Computed values

According to r2SCAN, Ca3IrC4 (C2/m, #12) has an unscreened Drude plasma energy of 2.63 eV, a minimum unscreened plasma energy over polarizations of 1.31 eV, a lowest plasmon excitation energy of 1.08 eV, an energy width of the transparent range above the plasmon of 0.00 eV, a total solar absorptance of an opaque surface of 65 % and a VLT (10 nm film) of 47 %.
At the r2SCAN level, La5Mg3 (P4/mmm) shows an unscreened Drude plasma energy of 2.89 eV, a minimum unscreened plasma energy over polarizations of 1.82 eV, a lowest plasmon excitation energy of 10.42 eV, a −ε_1/ε_2 at 633 nm of 0.43, a total solar absorptance of an opaque surface of 37 % and a VLT (10 nm film) of 24 %.